## 5-fold site on the GaF₃(011̄2) surface, ligand transfer F* + BBr3 → Br* + BFBr2, which hands Br to a top Ga atom (originally bonded to 5 F), 2.01 nm² cell
r²SCAN+rVV10 results
remark: not checked against measurements
ΔE_min of the bound states found relative to the separated reactants: -2.42 eV
reaction energy from the most strongly bound state found to the separated products: 1.41 eV

## 5-fold site on the ScF₃(100) surface, ligand transfer F* + AlCl(CH3)2 → Cl* + AlF(CH3)2, which hands Cl to a top Sc atom (originally bonded to 5 F), 1.62 nm² cell
ωB97M-V//r²SCAN+rVV10 results
remark: not checked against measurements
ΔE_min of the bound states found relative to the separated reactants: -2.83 eV
reaction energy from the most strongly bound state found to the separated products: 2.60 eV

## fluorinated β-Ga₂O₃(010), θ(F) = 11.6 nm⁻², ligand transfer F* + NbCl5 → Cl* + NbFCl4, which hands Cl to a top Ga atom (originally bonded to 3 F and 2 O), 1.37 nm² cell
HSE06-D3(BJ)//r²SCAN+rVV10 results
remark: not checked against measurements; the surface is metastable, as it has a lower form
ΔE_min of the bound states found relative to the separated reactants: -2.62 eV

## β-ZrF₄(100) slab, ligand transfer F* + SiCl(CH3)3 → Cl* + SiF(CH3)3, which hands Cl to a top Zr atom (originally bonded to 6 F), 1.54 nm² cell
HSE06-D3(BJ)//r²SCAN+rVV10 results
remark: not checked against measurements
ΔE_min of the bound states found relative to the separated reactants: -1.30 eV
reaction energy from the most strongly bound state found to the separated products: 1.18 eV

## defective α-AlF₃(011̄2) surface with one AlF₃ added as an ad-unit, ligand transfer F* + AlCl(CH3)2 → CH3* + AlFCl(CH3), which hands CH3 to the added Al atom (originally bonded to 5 F), 1.92 nm² cell
rev-vdW-DF2//r²SCAN+rVV10 results
remark: not checked against measurements
ΔE_min of the bound states found relative to the separated reactants: -2.72 eV
reaction energy from the most strongly bound state found to the separated products: 2.51 eV